DFT results

When polar orthorhombic (Pca21) HfO2 with Lu on 6.25% of the cation sites and compensating vacancies on 1.56% of the O sites (εxx = εyy = 0% referred to the polar phase's (001) plane, this phase's own lowest-energy orientation, one SQS realization, Hf30Lu2O63) is calculated with r²SCAN+rVV10, the mean Lu charge state from Bader partitioning, positive for electron loss is 2.21 e, the mean Hf charge state from Bader partitioning, positive for electron loss is 2.73 e and the mean O charge state from Bader partitioning, positive for electron loss is -1.37 e.